Calculated properties

Q: What does r2SCAN+rVV10 give for the reaction PhCOOH → C7H5O2* + H* (by O-H scission, opening one of the surface's Si-O bonds; PhCOOH = benzoic acid) on a-SiO2 with an OH site density of 4.1 sites/nm² (A = 1.45 nm² per cell) (remark: one patch of a glass that a learned potential made; the slab has a lower form)?
A: The Bader charge of the reacting Si atom at the transition state is 3.35 e and the Bader charge of the reacting H atom at the transition state is 0.65 e.

Q: What does r2SCAN+rVV10 give for the reaction Ta(NtBu)(NMe2)3 → TaC10H27N4* (in which the surface's N-Si bond parts; Ta(NtBu)(NMe2)3 = (tert-butylimido)tris(dimethylamido)tantalum) on amorphous Si3N4 film surface with NH2 and NH site densities of 4.3 and 4.3 nm⁻², respectively (A = 1.16 nm² per cell) (remark: one patch of a glass that a learned potential made; the slab has a lower form)?
A: The Bader charge of the reacting Si atom at the transition state is 3.09 e.